Simulation summary

With r2SCAN meta-GGA, we obtain for N11 P6 Rb3 (P4₁32) a K/G of 1.17, a longitudinal wave speed cL of 6.60 km/s, a vt of 4.17 km/s, an average acoustic velocity of 4.59 km/s, a Debye temperature of 559 K and a minimal lattice thermal conductivity (k_min) of 1.4 W/(m·K). Calculations on Sr2NiIrO6 (P21/c) with r²SCAN+U yield a K/G of 2.43, a longitudinal wave speed cL of 5.72 km/s, a vt of 2.95 km/s, an average acoustic velocity of 3.30 km/s, a Debye temperature of 428 K and a minimal lattice thermal conductivity (k_min) of 1.2 W/(m·K). With r2SCAN meta-GGA, we obtain for As2 Pt1 Se3 Y6 (C2/m) (remark: metallic, and in good metals electrons carry most of the heat) a K/G of 1.72, a longitudinal wave speed cL of 4.64 km/s, a vt of 2.65 km/s, an average acoustic velocity of 2.95 km/s, a Debye temperature of 302 K and a minimal lattice thermal conductivity (k_min) of 0.66 W/(m·K). Calculations on As2 La1 Ni1 Pd1 (P4/nmm) with r2SCAN meta-GGA (remark: metallic, and in good metals electrons carry most of the heat) yield a K/G of 2.29, a longitudinal wave speed cL of 4.82 km/s, a vt of 2.53 km/s, an average acoustic velocity of 2.83 km/s, a Debye temperature of 320 K and a minimal lattice thermal conductivity (k_min) of 0.79 W/(m·K). Calculations on Gd3ONTe2 (Pnma) with r2SCAN meta-GGA yield a K/G of 2.07, a longitudinal wave speed cL of 3.74 km/s, a vt of 2.02 km/s, an average acoustic velocity of 2.26 km/s, a Debye temperature of 233 K and a minimal lattice thermal conductivity (k_min) of 0.52 W/(m·K). Calculations on C₁₄H₁₂S₆ (C2/c) with r²SCAN+rVV10 yield a K/G of 2.04, a longitudinal wave speed cL of 3.58 km/s, a vt of 1.95 km/s, an average acoustic velocity of 2.17 km/s, a Debye temperature of 284 K and a minimal lattice thermal conductivity (k_min) of 0.80 W/(m·K). With r2SCAN meta-GGA, we obtain for Co4 Ga4 Sr3 (I-43m) (remark: metallic, and in good metals electrons carry most of the heat) a K/G of 1.71, a longitudinal wave speed cL of 4.40 km/s, a vt of 2.52 km/s, an average acoustic velocity of 2.80 km/s, a Debye temperature of 308 K and a minimal lattice thermal conductivity (k_min) of 0.72 W/(m·K). Calculations on Ca1 Ir2 La2 (P4/mbm) with r2SCAN meta-GGA (remark: metallic, and in good metals electrons carry most of the heat) yield a K/G of 3.40, a longitudinal wave speed cL of 3.43 km/s, a vt of 1.57 km/s, an average acoustic velocity of 1.77 km/s, a Debye temperature of 180 K and a minimal lattice thermal conductivity (k_min) of 0.43 W/(m·K). With r2SCAN meta-GGA, we obtain for Ag2 Ba5 Mg1 (I4/mcm) (remark: metallic, and in good metals electrons carry most of the heat) a K/G of 2.46, a longitudinal wave speed cL of 2.40 km/s, a vt of 1.23 km/s, an average acoustic velocity of 1.38 km/s, a Debye temperature of 116 K and a minimal lattice thermal conductivity (k_min) of 0.22 W/(m·K). With r2SCAN meta-GGA, we obtain for S5 Sb1 Y6 (C2/m) (remark: metallic, and in good metals electrons carry most of the heat) a K/G of 1.84, a longitudinal wave speed cL of 5.56 km/s, a vt of 3.12 km/s, an average acoustic velocity of 3.48 km/s, a Debye temperature of 366 K and a minimal lattice thermal conductivity (k_min) of 0.82 W/(m·K). With r2SCAN meta-GGA, we obtain for Mo4 Nb1 V1 (P4/mmm) (remark: metallic, and in good metals electrons carry most of the heat) a K/G of 2.42, a longitudinal wave speed cL of 6.35 km/s, a vt of 3.28 km/s, an average acoustic velocity of 3.67 km/s, a Debye temperature of 437 K and a minimal lattice thermal conductivity (k_min) of 1.2 W/(m·K). Calculations on Pt2 Y2 Zn15 (R-3m) with r2SCAN meta-GGA (remark: metallic, and in good metals electrons carry most of the heat) yield a K/G of 2.27, a longitudinal wave speed cL of 4.38 km/s, a vt of 2.31 km/s, an average acoustic velocity of 2.58 km/s, a Debye temperature of 307 K and a minimal lattice thermal conductivity (k_min) of 0.80 W/(m·K). With r2SCAN meta-GGA, we obtain for C2 Cr1 La2 (P4₂/mnm) (remark: metallic, and in good metals electrons carry most of the heat) a K/G of 1.66, a longitudinal wave speed cL of 5.06 km/s, a vt of 2.93 km/s, an average acoustic velocity of 3.25 km/s, a Debye temperature of 376 K and a minimal lattice thermal conductivity (k_min) of 0.92 W/(m·K). With r²SCAN+U, we obtain for hexagonal rubidium hexafluoromanganate(IV) a K/G of 2.05, a longitudinal wave speed cL of 3.30 km/s, a vt of 1.79 km/s, an average acoustic velocity of 2.00 km/s, a Debye temperature of 236 K and a minimal lattice thermal conductivity (k_min) of 0.60 W/(m·K). With r2SCAN meta-GGA, we obtain for Co2 Fe1 Ga3 (P4/mmm) (remark: metallic, and in good metals electrons carry most of the heat) a K/G of 1.92, a longitudinal wave speed cL of 5.47 km/s, a vt of 3.03 km/s, an average acoustic velocity of 3.38 km/s, a Debye temperature of 439 K and a minimal lattice thermal conductivity (k_min) of 1.2 W/(m·K). Calculations on Ca1 Ga2 Pt1 (Cmcm) with r2SCAN meta-GGA (remark: metallic, and in good metals electrons carry most of the heat) yield a K/G of 2.04, a longitudinal wave speed cL of 3.75 km/s, a vt of 2.04 km/s, an average acoustic velocity of 2.27 km/s, a Debye temperature of 254 K and a minimal lattice thermal conductivity (k_min) of 0.61 W/(m·K).